Crystal	System	Method	Remark	Result
a-HfO2 with a surface OH coverage of 6.7 per nm²	ZrCl4 adsorbed on a full inhibitor layer of aniline (bound by aniline + OH* → C6H6N* + H2O; 4.2 per nm²), in-plane cell area 1.19 nm²	transition-state theory on HSE06-D3(BJ)//r2SCAN+rVV10	not checked against measurements; one patch of a glass that a learned potential made; with estimated vibrations	Arrhenius Ea for molecular desorption at 250 °C 0.73 eV; lg(k_des/s⁻¹), molecular desorption, T = 150 °C 10.1; lg(k_des/s⁻¹), molecular desorption, T = 250 °C 11.8; lg(k_des/s⁻¹), molecular desorption, T = 350 °C 12.9
bare (100) face of TiN	reaction ZrCp(NMe2)3 → Zr(NMe2)3* + C5H5* (ZrCp(NMe2)3 = (cyclopentadienyl)tris(dimethylamido)zirconium), in-plane cell area 1.16 nm²	RPBE//r2SCAN+rVV10	r2SCAN+rVV10 missed its lab check on barriers; crowded by its periodic images; from a constrained structure, not a true saddle	activation barrier from the adsorbed state 0.75 eV
methylated amorphous SiO2 as a model for SiOCH, with 2.8 Si–CH3 nm⁻² and 1.4 OH nm⁻²	bis(1-dimethylamino-2-propoxo)copper adsorbed, 1.45 nm² surface unit cell, gas-phase pressure of 10 Pa	transition-state theory on rev-vdW-DF2//r2SCAN+rVV10	not checked against measurements; one patch of a glass that a learned potential made; the slab may have a lower form	common logarithm of the fraction of sites occupied by the intact molecule at equilibrium at 250 °C, disregarding reactions -3.3